Formula  Case  Functional  Remark  Result
Cu(111) (clean surface)  reaction [C2H5S]* + Ru(tmm)(CO)3 → [C2H5S]Ru(tmm)(CO)2* + CO (Ru(tmm)(CO)3 = tricarbonyl(trimethylenemethane)ruthenium) at a full inhibitor layer of ethanethiol (bound by EtSH → C2H5S* + ½ H2; 6.1 per nm²), less one molecule per cell,, surface cell area 1.48 nm², p = 10 Pa  transition-state theory on r2SCAN+rVV10  not checked against measurements; from a constrained structure, not a true saddle; with estimated vibrations  Arrhenius activation energy of the reaction from the adsorbed state at 250 °C 1.94 eV; log10 of the first-order pre-exponential factor for reaction of the adsorbed species in s⁻¹ at 250 °C 13.0; log10 of the rate constant from the adsorbed state in s⁻¹ at 250 °C -5.7; log10 k$_r$ (reverse reaction, k$_r$ in s⁻¹) at 250 °C 6.9; log10 of the fraction of impinging molecules that react at 250 °C -19.3
tetragonal (P42/nmc) HfO2 with In on 6.25% of the cation sites and compensating vacancies on 1.56% of the O sites  clamped to the polar phase's (001) plane at -2% biaxial strain, in its own lowest orientation, one quasi-random Hf30In2O63 cell  r2SCAN+rVV10  the tetragonal cell is distorted, and is tetragonal only on average  unit-cell volume per cation site 32.41 Å3; mean biaxial stress (tension positive) -8.7 GPa
bare TiN(100)  MoO2Cl2 adsorbed on a full inhibitor layer of HCOOH (bound by HCOOH → CHO2* + ½ H2; 5.6 per nm²), less one molecule per cell,, 1.78 nm² cell  optB88-vdW//r2SCAN+rVV10  not checked against measurements  energy of molecular adsorption, with negative values meaning bound -1.92 eV
t-ZrO$_2$:Ce (P42/nmc, Ce/total cations = 12.5%, dopants grouped on neighboring cation sites)  Zr$_{28}$Ce$_4$O$_{64}$ supercell, zero stress  r2SCAN meta-GGA  -  pseudocubic lattice parameter, shortest axis 5.137 Å; length of the middle pseudocubic axis 5.137 Å; longest pseudocubic lattice parameter 5.265 Å